1. LiTaOF4 [P4/n, tetragonal]: r2SCAN+rVV10 volumetric mass density 5.26 g/cm3, ΔE vs. competing phases 7 meV per atom, cohesive energy 5.74 eV atom⁻¹
2. Rb2TlGaF6 [Fm-3m]: r2SCAN meta-GGA formation energy per atom -2.80 eV atom⁻¹
3. cobalt orthosilicate (Co2SiO4) [I-42d, tetragonal]: r2SCAN meta-GGA formation energy per atom -1.92 eV atom⁻¹ [measured: Co2SiO4 (Pnma): formation enthalpy = -353 kcal/mol (single crystal, 298 K)]
4. K2O [Fd-3m]: HSE06 hybrid DFT total magnetic moment per atom 0.00 μ_B/atom
5. BaMnO2Cl [Cmcm, orthorhombic]: r2SCAN+U formation energy per atom -2.56 eV atom⁻¹
6. Cs2NaRuF6 [Fm-3m]: r2SCAN meta-GGA formation energy per atom -2.65 eV atom⁻¹
7. Cs2Ti2As2O [C2/m, monoclinic]: r2SCAN meta-GGA volumetric mass density 4.51 g/cm3, ΔE vs. competing phases 51 meV per atom, cohesive energy 4.11 eV atom⁻¹, D(EF) 0.53 per eV per atom
8. Cs2Ti2Si2O9 [P-3m1]: r2SCAN meta-GGA calculated minimum vertical gap between the valence and conduction bands 4.92 eV
9. Rb3VF6 [R-3m]: r2SCAN+U volumetric mass density 3.60 g/cm3, ΔE vs. competing phases 8 meV per atom
10. RbNb2O4 [Pmm2, orthorhombic]: r2SCAN meta-GGA volume 15.3 Å3/atom
11. lithium hexafluoroaluminate (Li3AlF6) [R3, rhombohedral]: r2SCAN meta-GGA shear elastic modulus 38.1 GPa, tensile modulus 97 GPa
12. Sr2AcOsO6 [P21/c, monoclinic]: r2SCAN meta-GGA volumetric mass density 7.47 g/cm3, ΔE vs. competing phases 51 meV per atom, cohesive energy 5.83 eV atom⁻¹
13. sulfur (S) [P3121, trigonal]: r2SCAN+rVV10 total magnetic moment per atom 0.00 μ_B/atom
14. MnZrCl6 [R-3, rhombohedral]: r2SCAN+U total magnetic moment per atom 0.00 μ_B/atom
15. Co3Mn4S6Br2 [P-4m2]: r2SCAN+rVV10 maximum atomic magnetic moment μ_max 4.14 μB, saturation magnetization 0.00 T, E(lowest non-FM order) − E(FM) -197.8 meV per magnetic atom
16. Hg2CdO2(SO4) [P-1, triclinic]: r2SCAN meta-GGA volumetric mass density 7.21 g/cm3, ΔE vs. competing phases -31 meV per atom, cohesive energy 3.31 eV atom⁻¹
17. rhombohedral barium cerate [R-3c, rhombohedral]: r2SCAN meta-GGA total magnetic moment per atom 0.00 μ_B/atom
18. CrV2O4 [I41/amd, tetragonal]: r2SCAN meta-GGA formation energy per atom -2.37 eV atom⁻¹
19. FeScF6 [Imma, orthorhombic]: r2SCAN+U calculated minimum vertical gap between the valence and conduction bands 4.17 eV
20. Eu3Ta2O3N4 [I4/mmm]: DFT (PBE) calculated VBM–CBM gap 0.00 eV
21. LiSrP7 [P213, cubic]: r2SCANh formation energy per atom -0.52 eV atom⁻¹
22. HgRuBr2F4 [C2/m, monoclinic]: r2SCAN+rVV10 calculated VBM–CBM gap 0.79 eV
23. Pb3Zr2S3 [P-6m2, hexagonal], ISPIN = 1: r2SCAN meta-GGA volume 24.3 Å3/atom
24. NaRh(CN)2 [Cm, monoclinic]: r2SCAN meta-GGA total magnetic moment per atom 0.00 μ_B/atom